r2SCAN+U gives LaAc$_3$Cr$_4$O$_{12}$ in #6 a formation energy of -3.19 eV atom⁻¹.